According to GGA-PBEsol, rutile-type iridium dioxide(100) (13.5-Å-thick slab) has a vacuum work function of 6.08 eV.
According to GGA-PBE, the (100) surface of LaIrSi3 (space group I4mm) (6.4 Å film) has a vacuum work function of 3.99 eV.
According to r²SCAN+rVV10, a freestanding sheet of Fe2PCl (space group P4mm, No. 99) (1-layer slab) (remark: doubtful) has a vacuum work function of 3.57 eV.
When SrB6 (Pm-3m) is measured, the work function is 2.67 eV (thermionic emission). According to HSE, the (311) surface of SrB6 (space group Pm-3m) (6.3 Å film) has a vacuum work function of 3.69 eV.